Computed values

According to transition-state theory on optB88-vdW//r2SCAN+rVV10 (no better than guessing on published processes), the initial uptake of trimethylaluminium after the inhibitor aniline (100 Pa; a layer with a one-molecule gap in each cell wherever it stays) on bare tungsten(110) versus amorphous SiO$_2$, OH coverage 4.1 nm⁻² (precursor pressure of 10 Pa) (remark: r2SCAN+rVV10 missed its lab check on sticking probabilities; first steps on ideal surfaces, not a film's selectivity; one patch of a glass that a learned potential made; the slab has a lower form; this approach missed its lab check on selectivity; uptake on W(110) may be too high) has a decadic logarithm of the uptake rate ratio r(W(110))/r(SiO$_2$) at 150 °C of 0.0 and a decadic logarithm of the uptake rate ratio r(W(110))/r(SiO$_2$) at 250 °C of 0.0.